amorphous SiO₂ with 4.1 OH per 100 Å² of surface, reaction O-H* + Hf(MeCp)2Me(OMe) → O-Hf(MeCp)2Me* + MeOH (Hf(MeCp)2Me(OMe) = methoxo(methyl)bis(methylcyclopentadienyl)hafnium) at a full inhibitor layer of butylphosphonic acid (bound by BuPO3H2 + OH* → PC4H10O3* + H2O; 3.4 per nm²), less one molecule per cell,, 1.45 nm² cell, gas at 10 Pa | transition-state theory on optB88-vdW//r²SCAN+rVV10 (remark: not checked against measurements; a spectator ligand has slipped on or left its metal; from a constrained structure, not a true saddle; one patch of a glass that a learned potential made; the separated products may be too high; the slab has a lower form; with estimated vibrations) | log10 of the site-normalised net rate (s⁻¹) at 150 °C, parallel reactions not considered: -7.9 | log10 of the site-normalised net rate (s⁻¹) at 250 °C, parallel reactions not considered: -7.2 | log10 of the site-normalised net rate (s⁻¹) at 350 °C, parallel reactions not considered: -6.8